Task: estimate the rev-vdW-DF2 result for HCOOH adsorbed on Mo(110) precovered with 2.3 (EtCp) per nm² (1.75 nm² cell).
Answer: minimum adsorbate–surface O–Mo distance 2.09 Å, minimum adsorbate–surface C–Mo distance 2.43 Å, maximum O-C bond length within the adsorbate 1.48 Å, intra-adsorbate C–H bond length 1.11 Å and intra-adsorbate O–H bond length 0.98 Å